| formula | symmetry | case | theory | remark | energy relative to the hcp structure [meV/atom] |
|---|---|---|---|---|---|
| Ru | Fmm2, #42 | - | PET-OMAD-S (machine-learned potential) | - | 151.4 |
| hcp Zn | P6_3/mmc, #194 | started as Cmcm | LDA | doubtful: it includes the strain energy of another functional's geometry | 0.03 |